First-principles data

At the RPBE on PBEsol geometries level, interstitial N at the prismatic ⟨a⟩ edge dislocation in Ru (P6_3/mmc, hexagonal) (Burgers vector 1/3⟨11-20⟩, line along [0001], glide plane (1-100), one defect per 8.5 Å of line) (remark: the same calculation in r2SCAN missed its lab check in other metals) shows a dislocation binding energy Eb (Eb > 0 means attraction) of 1.90 eV.
At the r2SCAN ΔSCF level, an O atom (neighbours Zn at 2.01 Å (which has 4 O), In at 2.11 Å (5 O), In at 2.20 Å (5 O), In at 2.32 Å (4 O); 3.29 Å from the defect) at an O vacancy (charge 0; the missing O was bonded to 3 In; nearest metals In at 1.4 Å, In at 2.1 Å, In at 2.4 Å, In at 3.3 Å and In at 3.3 Å) in non-crystalline In-Zn oxide of metal composition In:Zn = 2:1 (remark: not checked against measurements; a learned potential made the glass) shows a core-electron binding energy shift ΔCEBE of O 1s from the O mean in the defect-free film of 0.40 eV.
At the transition-state theory on HSE06-D3(BJ)//r2SCAN+rVV10 level, the reaction O-H* + MoO2Br2 → O-MoO2Br* + HBr on a-Al2O3 with an OH site density of 7.2 sites/nm² (1.11 nm² cell, gas at 10 Pa) (remark: r2SCAN+rVV10 missed its lab check on sticking probabilities; one patch of a glass that a learned potential made; other bonds change too; the slab has a lower form) shows a log10 of the rate constant of the reverse reaction in s⁻¹ at 250 °C of 8.4 and a log10 of the reaction probability at 250 °C of 0.0.
According to r²SCAN, C on N's site next to interstitial H in wurtzite AlN (P63mc) (charge 0, Cs symmetry, atom: the defect's C, with 1 H and 4 Al as neighbours) has an Einstein frequency along the stiffest axis (all other atoms fixed) of 1066 cm⁻¹, a middle principal Einstein frequency of the atom with the rest of the lattice held fixed of 656 cm⁻¹ and a lowest principal Einstein frequency of the atom with the rest of the lattice held fixed of 623 cm⁻¹.